compound	symmetry	system	theory	E_ads(N) from the RPA [eV]
FeCo5	Cmmm	(131) surface, sites: 1	RPA, on RPBE's structures	0.35
(001) ZrSiS surface	P4/nmm	sites: 1	RPA, on RPBE's structures	2.01